Simulation summary

According to rev-vdW-DF2, the transition state for diffusion of Si into the Al-terminated θ-CuAl2(001) surface (areal density 1.4 Si nm⁻², hop between the lowest-energy on-surface site and the lowest-energy site 2.15–5 Å beneath the surface) (remark: rough, as the saddle is mainly a motion of other atoms; the saddle leads to a state with a displaced host atom) has a frozen-host vibration frequency of the silicon atom for the softer of its two modes transverse to the path of 247 cm⁻¹ and a wavenumber ν̃ of the higher of two localised Si modes across the path in a static lattice of 300 cm⁻¹.
According to rev-vdW-DF2, Al-terminated γ-TiAl(110) with subsurface interstitial Si (indices of the four-atom cell, 1.5 Si atoms/nm², most stable site 2.15 to 5 Å deep) (remark: a whole plane shifted sideways, so it may depend on the slab's size; metastable, as a structure with a displaced host atom lies over 1 eV lower) has a vibrational wavenumber of Si in the frozen host (lowest of its three modes) of 329 cm⁻¹, a middle of the three vibrational frequencies of Si (host atoms fixed) of 364 cm⁻¹ and a highest of the three vibrational frequencies of Si (host atoms fixed) of 432 cm⁻¹.